Computed values

[r2SCAN on HSE06 geometries] β-trisilicon tetranitride, complex of Mg incorporated on the Si sublattice and a Si-on-N antisite defect, charge 0, spin 1/2, on the N site with 3 Si at a mean 1.73 Å, about Cs symmetry, nucleus: N with 3 Si at 1.72 to 1.74 Å, 3.68 Å from the atom with the most spin, mean of 2 alike: ¹⁴N nuclear quadrupole coupling constant = -2.12 MHz, spin density integrated over the atom's Voronoi cell = 0.019 electrons
[r2SCAN on HSE06 geometries] wurtzite gallium mononitride, complex of O incorporated on the N sublattice and a vacancy on the N sublattice, charge +1, spin 1/2, about Cs symmetry, nucleus: N with 4 Ga at 1.94 Å, 4.83 Å from the atom with the most spin, mean of 2 alike: ¹⁴N nuclear quadrupole coupling constant = 0.37 MHz, spin density integrated over the atom's Voronoi cell = 0.043 electrons
[r2SCAN on HSE06 geometries] wurtzite aluminium nitride (P63mc), complex of Hf incorporated on the Al sublattice and Zn incorporated on the Al sublattice, charge +1, spin 1/2, about Cs symmetry, nucleus: N with 3 Al at 1.85 to 1.88 Å and 1 Zn at 1.96 Å, 3.31 Å from the atom with the most spin, mean of 2 alike: ¹⁴N nuclear quadrupole coupling constant = 1.13 MHz, spin density integrated over the atom's Voronoi cell = 0.065 electrons
[r2SCAN on HSE06 geometries] hexagonal boron nitride, complex of Al incorporated on the B sublattice and a N-on-B antisite defect, at the measured lattice, charge -1, spin 1/2, about C1 symmetry, nucleus: N with 3 B at 1.43 to 1.48 Å, 1.48 Å from the atom with the most spin, the higher in isotropic coupling's size of 2 such (remark: this charge is never the stable one; a lower, rearranged state exists): ¹⁴N nuclear quadrupole coupling constant = -0.53 MHz, spin density integrated over the atom's Voronoi cell = 0.044 electrons
[r2SCAN on HSE06 geometries] B4 zinc monoxide, complex of Ag incorporated on the Zn sublattice and N incorporated on the O sublattice, charge +3, spin 1/2, about Cs symmetry, nucleus: N with 1 O at 1.23 Å and 1 Ag at 2.04 Å, part of the defect and with the most spin: ¹⁴N nuclear quadrupole coupling constant = 3.48 MHz, spin density integrated over the atom's Voronoi cell = 0.743 electrons
[r2SCAN on HSE06 geometries] quartz-type germanium oxide, complex of N incorporated on the O sublattice and N incorporated on the O sublattice, charge +1, spin 1/2, about C1 symmetry, nucleus: N with 1 N at 1.35 Å and 2 Ge at 1.92 to 1.96 Å, part of the defect, 1.35 Å from the atom with the most spin: ¹⁴N nuclear quadrupole coupling constant = 3.43 MHz, spin density integrated over the atom's Voronoi cell = 0.445 electrons
[r2SCAN on HSE06 geometries] carbon (Fd-3m), complex of a substitutional Be impurity and a substitutional N impurity, charge +1, spin 1, about C3v symmetry, nucleus: N with 3 C at 1.51 Å and 1 Be at 1.59 Å, part of the defect, 2.75 Å from the atom with the most spin: ¹⁴N nuclear quadrupole coupling constant = -5.10 MHz, spin density integrated over the atom's Voronoi cell = 0.008 electrons
[DD-PBE0 on HSE06 geometries] alpha-Al2O3 (R-3c), N on O's site next to interstitial Cu, charge +3, spin 3/2, about C1 symmetry, nucleus: N with 1 Cu at 1.93 Å and 4 Al at 1.96 to 2.27 Å, part of the defect and with the most spin (remark: the sign means little, as η is near 1): ¹⁴N nuclear quadrupole coupling constant = -4.57 MHz
[r2SCAN on HSE06 geometries] Si2N2O (Cmc21), B on Si's site next to N on O's site, charge 0, spin 1, about C1 symmetry, nucleus: N with 1 B at 1.56 Å and 2 Si at 1.73 Å, 2.45 Å from the atom with the most spin: ¹⁴N nuclear quadrupole coupling constant = -1.75 MHz, spin density integrated over the atom's Voronoi cell = 0.139 electrons